DFT results

With r²SCAN+rVV10, we obtain for an unsupported (100) nanosheet comprising 6 cationic layers of orthorhombic Pbcn-Hf0.5Zr0.5O2 (Miller indices referred to a 4.9 × 5.7 × 5.2 Å cell, alternating Hf and Zr planes, under -3% biaxial strain, clean surfaces) (remark: not checked against measurements) an in-plane stress along the cell's 5.05 Å edge (of the equally strained bulk crystal, positive if tensile) of -5.02 GPa, an in-plane stress perpendicular to the cell's 5.05 Å edge (of the equally strained bulk crystal, positive if tensile) of -0.14 GPa and an in-plane shear stress magnitude along the cell's 5.05 Å edge (of the equally strained bulk crystal) of 0.00 GPa.